Formula; Symmetry; System; Functional; Remark; Result; measured
BSi2As; I-42d, no. 122; +1.5% biaxial strain in the (001) plane, other dimensions held; HSE; -; "computed min. direct gap 0.675 eV; strain energy Es 6.180 meV atom⁻¹; average in-plane normal stress (+ tensile, − compressive) 4.011 GPa"; -
AuSbO4; C2/c; -; GGA-PBEsol; -; elastic Debye temperature θD 244.8 K; -
AlSeCl7; P1, no. 1; -; r2SCAN+D3(BJ); -; "unit-cell edge length a 6.289 angstrom; b 8.184 angstrom; length of lattice vector c 9.710 angstrom; mass density 2.433 g/cm3; mean nearest-neighbour (NN) spacing 2.147 angstrom; minimum first-shell coordination distance d_min of Se 2.152 angstrom"; -
Sc3ZnAlIn; I4/mmm, no. 139; -; GGA-PBEsol; -; "longitudinal wave speed cL in a polycrystal 5.341 km s⁻¹; transverse acoustic velocity vT in polycrystalline form 3.000 km s⁻¹; elastic Debye temperature θD 369.3 K"; -
NbCo3S4; P-43m, no. 215; -; LDA; "not the ground state; doubtful: it includes the strain energy of another functional's geometry"; E_f -0.5 eV per atom; -
MgHgSi2As4; I-4, no. 82; -; GGA-PBEsol; doubtful; static k value 17; -
CoRh2In; Fm-3m; -; HSE; -; E_f -0.5 eV per atom; -
Y2Sc2As3S; Cmmm, no. 65; -; LDA; doubtful: it includes the strain energy of another functional's geometry; E_f -1.7 eV per atom; -
InCuAsO4; I-4, no. 82; -; r²SCAN; -; minimum optical phonon frequency ω_min at the Γ point (imaginary modes negative) 38.11 1/cm; -
trigonal BaSi2; P-3m1; -0.8% uniaxial strain along [11-20]; HSE; -; "DOS near EF (about ±0.2 eV) 0.224 states/eV per atom; average Fermi velocity 6.249 10⁵ m/s"; -
In5Cu; P-3m1, no. 164; -; optB88-vdW; -; E_f 0.1 eV per atom; -
R-phase BiFeO3; -; -1.5% uniaxial strain along [0001]; GGA-PBEsol; -; net spin moment 0.0 Bohr magnetons per atom; BiFeO3 (perovskite): saturation moment per atom = 0.01 μB (in a saturating field, 5 K, weak ferromagnetism of canted antiferromagnet, epitaxial film, SQUID magnetometry)
RbScGeBr3Cl3; P1; -; PET-OMat-S (machine-learned potential); -; K0 13 GPa; -
Al2S3; C2/m, no. 12; -; M08-HX; -; computed electronic band gap 5.2 eV; Al2S3 (P61): band gap = 4.1 eV
CsKBr2; R-3m; -; HSE; -; "unit-cell edge length a 4.937 angstrom; length of lattice vector c 24.45 angstrom; mass density 3.203 g/cm3; mean nearest-neighbour (NN) spacing 3.449 angstrom; minimum first-shell coordination distance d_min of K 3.390 angstrom; longest K–X distance (X = first-shell neighbor) 3.390 angstrom"; -
Ni6AlAs; P4/mmm, no. 123; -; HSE; -; DOS near EF (about ±0.2 eV) 0.411 states/eV per atom; -